Computed values

* PbZrO3 [Pbam], Mn on Zr's site: r²SCAN manganese Bader net charge at a total defect charge of +3 2.02 e, manganese Bader net charge at a total defect charge of 0 1.99 e, manganese Bader net charge at a total defect charge of -1 1.81 e, manganese Bader net charge at a total defect charge of -2 1.52 e